According to r²SCAN molecular dynamics, one impact of a neutral 8 eV He atom on adsorbate-free W(100) (incident along the normal, on a line that passes 1.45 Å from W at the top and 1.70 Å from W at the top, slab at 0 K, depths below the host's highest atom, negative above it) (remark: one trajectory, not a mean) has a kinetic energy of the projectile (at 0.7 fs) of 7.94 eV, a kinetic energy of the projectile (at 4 fs) of 7.77 eV, a kinetic energy of the projectile (at 7.4 fs) of 7.37 eV, a kinetic energy of the projectile (at 10.9 fs) of 6.38 eV, a kinetic energy of the projectile (at 14.9 fs) of 3.92 eV and a kinetic energy of the projectile (at 20.4 fs) of 2.00 eV.
At the r²SCAN molecular dynamics level, one impact of a neutral 25 eV Ar atom on a-SiO2 with 1.4 free OH/nm² (incident along the normal, on a line that passes 0.34 Å from O 0.6 Å below the top and 1.46 Å from Si 1.2 Å below the top, slab at 0 K, depths below the host's highest atom, negative above it) (remark: the total energy wasn't well conserved; one trajectory, not a mean; a learned potential made the glass) shows a kinetic energy of the projectile (at 1.2 fs) of 25.01 eV, a kinetic energy of the projectile (at 7.1 fs) of 24.83 eV, a kinetic energy of the projectile (at 13.1 fs) of 22.91 eV, a kinetic energy of the projectile (at 19.8 fs) of 13.08 eV, a kinetic energy of the projectile (at 21.3 fs) of 10.43 eV and a kinetic energy of the projectile (at 32 fs) of 3.59 eV.
According to r²SCAN molecular dynamics, one impact of a neutral 5 eV F atom on bare Si(100)-p(2×2) surface with asymmetric dimers (incident along the normal, on a line that passes 1.79 Å from Si at the top and 0.84 Å from Si 1.4 Å below the top, slab at 0 K, depths below the host's highest atom, negative above it) (remark: the total energy wasn't well conserved; one trajectory, not a mean) has a kinetic energy of the projectile (at 39.1 fs) of 4.80 eV, a kinetic energy of the projectile (at 48.7 fs) of 3.72 eV, a kinetic energy of the projectile (at 71.9 fs) of 1.87 eV, a kinetic energy of the projectile (at 105.4 fs) of 1.00 eV, a kinetic energy of the projectile (at 171.1 fs) of 0.36 eV and a kinetic energy of the projectile (at 243.1 fs) of 0.22 eV.
At the r²SCAN molecular dynamics level, one impact of a neutral 5 eV O atom on bare monoclinic HfO2(-111) slab (incident along the normal, on a line that passes 0.80 Å from O 1.2 Å below the top and 1.59 Å from Hf 1.2 Å below the top, slab at 0 K, at the moment of the greatest force on the projectile) (remark: the total energy wasn't well conserved; one trajectory, not a mean) shows a kinetic energy of the projectile of 1.04 eV.
According to r²SCAN molecular dynamics, one impact of a neutral 6.8 eV Xe atom on bare Pt(111) (incident at 30° from the normal, on a line that passes 1.38 Å from Pt at the top and 1.86 Å from Pt at the top, slab at 0 K, depths below the host's highest atom, negative above it) (remark: one trajectory, not a mean) has a kinetic energy of the projectile (at 122.8 fs) of 2.69 eV, a kinetic energy of the projectile (at 152.8 fs) of 3.03 eV, a kinetic energy of the projectile (at 211.7 fs) of 3.47 eV, a kinetic energy of the projectile (at 240.4 fs) of 3.49 eV, a kinetic energy of the projectile (at 269.2 fs) of 3.47 eV and a kinetic energy of the projectile (at 327 fs) of 3.41 eV.
At the r²SCAN molecular dynamics level, one impact of a neutral 56 eV Ar atom on graphite (0001) (incident along the normal, aimed at a point 0.1 Å from the middle of the widest gap between the top atoms, on a line that passes 1.32 Å from C at the top and 1.36 Å from C at the top, slab at 0 K, depths below the host's highest atom, negative above it) (remark: the total energy wasn't well conserved; one trajectory, not a mean) shows a kinetic energy of the projectile (at 37.3 fs) of 0.57 eV, a kinetic energy of the projectile (at 78.1 fs) of 2.10 eV, a kinetic energy of the projectile (at 105.5 fs) of 6.78 eV, a kinetic energy of the projectile (at 116.1 fs) of 7.22 eV, a kinetic energy of the projectile (at 127 fs) of 7.50 eV and a kinetic energy of the projectile (at 148.8 fs) of 7.66 eV.